Calculated properties

monoclinic ordered In₀.₆₂₅Ga₀.₃₇₅Te (#6)
functional: HSE06
calculated bandgap: 0.0 eV

rhombohedral ordered Hg₀.₂₅Cd₀.₇₅S (#160)
functional: Stillinger-Weber (force field)
mean atomic volume: 25 Å^3/atom